Calculated properties

* Ag4Au3Mg2 in C2/m, monoclinic, (001) slab, film thickness 8.1 Å: r²SCAN+SOC N(E) within ~0.2 eV of E_F 0.322 states/eV per atom
* Pd2PtHf in Cmcm, orthorhombic, (001) slab, film thickness 4.6 Å: r²SCAN N(E) within ~0.2 eV of E_F 0.485 states/eV per atom
* CaMgYZn, (110) film, about 10 Å thick, with Li for the outermost Ca: r²SCAN N(E) within ~0.2 eV of E_F 0.718 states/eV per atom
* Ba2Mg6In in C2/m, (100) surface, 10.6 Å film: HSE (remark: doubtful) N(E) within ~0.2 eV of E_F 0.625 states/eV per atom
* Mo2W3Nb in Imma, orthorhombic, (010) slab, film thickness 9.5 Å: HSE N(E) within ~0.2 eV of E_F 0.602 states/eV per atom
* Ni5Mg in Cmmm, orthorhombic, (100) slab, film thickness 10.7 Å: HSE (remark: doubtful: the run may have ended in a false, metastable or unconverged electronic or spin state) N(E) within ~0.2 eV of E_F 0.203 states/eV per atom, DOS spin polarization near E_F 18.34 %, max. atomic spin moment m_s 1.025 μ_B
* ordered Mg2PtIn0.5Al0.5 in P-6m2, hexagonal, (11-20) slab, film thickness 11.2 Å: HSE N(E) within ~0.2 eV of E_F 0.404 states/eV per atom
* Au2Al in I41/amd: DFT-LDA N(E) within ~0.2 eV of E_F 0.308 states/eV per atom
* La2MgP2, (100)-oriented slab, slab thickness of about 12 Å, surface indexed in the ordered cell: r²SCAN N(E) within ~0.2 eV of E_F 0.400 states/eV per atom
* Sn4ZnCo2 in R-3m, rhombohedral: r²SCAN N(E) within ~0.2 eV of E_F 0.463 states/eV per atom
* CuAg3 in R-3m, rhombohedral, (11-20) slab, film thickness 5.6 Å: GGA-PBEsol N(E) within ~0.2 eV of E_F 0.360 states/eV per atom
* AuPt2Fe, (11-20)-oriented slab, ≈8 Å thick, Au → Cu substitution at the outermost Au sites: DFT-LDA N(E) within ~0.2 eV of E_F 0.820 states/eV per atom, DOS spin polarization near E_F -33.72 %, max. atomic spin moment m_s 3.106 μ_B
* Zn2SnCdTe4 in C2/m, monoclinic, (100) slab, film thickness 6.8 Å: GGA-PBEsol N(E) within ~0.2 eV of E_F 0.240 states/eV per atom
* Ga2IrCr in Fm-3m, cubic, (110) slab, film thickness 10.7 Å: DFT-LDA N(E) within ~0.2 eV of E_F 0.456 states/eV per atom, DOS spin polarization near E_F -7.97 %, max. atomic spin moment m_s 3.149 μ_B
* Ga3Nb5, (101)-oriented slab, ≈11 Å thick, Nb → Ta substitution at the outermost Nb sites: r²SCAN N(E) within ~0.2 eV of E_F 0.814 states/eV per atom
* Bi3Sn2Au4 in C2/m, monoclinic, (010) slab, film thickness 8.4 Å: r²SCAN+D3(BJ) N(E) within ~0.2 eV of E_F 0.436 states/eV per atom